DFT results

1. Mg₃MoO₆ (magnesium molybdenum oxide) (R3), Nᵢ defect: r²SCAN binding energy of a single interstitial N atom -4.04 eV, effective volume of one added nitrogen atom 10.6 Å^3, net spin moment change of the simulation cell after inserting one nitrogen atom 1 μ_B
2. MnFeSi2 (Immm), interstitial N: r²SCAN binding energy of a single interstitial N atom 0.33 eV, effective volume of one added nitrogen atom 7.5 Å^3, net spin moment change of the simulation cell after inserting one nitrogen atom 0.70 μ_B
3. Hf2B3 (Cmcm), interstitial N: LDA binding energy of a single interstitial N atom 2.40 eV, effective volume of one added nitrogen atom 6.7 Å^3, net spin moment change of the simulation cell after inserting one nitrogen atom 0.00 μ_B
4. Pt₉Zn₂Sb (platinum zinc antimonide) (P4/mmm), Nᵢ defect: r²SCAN binding energy of a single interstitial N atom -2.41 eV, effective volume of one added nitrogen atom 11.8 Å^3, net spin moment change of the simulation cell after inserting one nitrogen atom 0.00 μ_B